Simulation summary

Within r²SCAN+rVV10, Re_In in free-standing monolayer InSe (remark: not checked against measurements) is found to have a formation energy when neutral (from hcp Re and solid In) of 4.21 eV. Within rev-vdW-DF2, Y on Mo's site beside a vacancy of Se in free-standing monolayer 2H-MoSe2 (remark: a lower bound, as the guest's own compounds aren't counted; not checked against measurements) is found to have a formation energy when neutral (Mo-rich, with Y from hcp Y) of 1.47 eV and a formation energy when neutral (Se-rich, with Y from hcp Y) of 0.54 eV. two adjacent substitutional P atoms on Se sites within the same Se layer of suspended single-layer 2H-WSe2 was studied in rev-vdW-DF2 (remark: a lower bound, as the guest's own compounds aren't counted; not checked against measurements), where its formation energy when neutral (W-rich, with P from black P) equals 1.20 eV and its formation energy when neutral (Se-rich, with P from black P) equals 2.68 eV. Within r²SCAN+rVV10, substitutional In on the S site in freestanding 1T-HfS2 monolayer (remark: depends on the cell's size; not checked against measurements) is found to have a formation energy when neutral (from solid In and α-S) of 4.17 eV.